DFT results

* 6-atom Rh cluster on the TiN(111) surface terminated with a monolayer of O substituting for the next N layer, not reacted with the substrate: r²SCAN+rVV10 (remark: this method missed its lab check; rests on an intact structure that is metastable against reacting with the surface; its magnetic state differs between methods; an idealized termination) energy of the heaped or upright form less the flat-lying form -1.78 eV
* Cu3 cluster adsorbed on monolayer MoTe₂, not reacted with the substrate: PBEsol (remark: the same calculation in r2SCAN+rVV10 missed its lab check) energy of the heaped or upright form less the flat-lying form -0.40 eV